ωB97X-D3(BJ) predicts that the transition state of the gas-phase protolysis NiCl2 + CH3C(O)OH → Ni(CH3C(O)O)Cl + HCl (along the triplet reaction path) has a r(Ni–Cl) for the bond being broken of 2.36 angstrom, a MBO of the breaking Ni–Cl bond of 0.50, a r(H–O) for the bond being broken of 1.35 angstrom, a MBO of the breaking H–O bond of 0.27, a Ni-O distance (forming bond) of 2.01 angstrom and a forming-bond Ni-O Mayer BO of 0.76.